Computed values

Task: estimate the DFT-LDA result for SrZrO3 perovskite with combined Bi_Sr and K_Sr substitution (1 and 1 per 8 f.u.) (most stable configuration found, stress-free, Pm symmetry) (remark: not checked against measurements; functionals give different space groups).
Answer: calculated band gap 3.58 eV

Task: estimate the RPBE-D3//r²SCAN+rVV10 result for Ti(NMe2)4 adsorbed on bare bixbyite In2O3(111) (intact molecule, surface coverage 0.56 nm^-2) (remark: not checked against measurements).
Answer: adsorption energy (negative if bound) -2.11 eV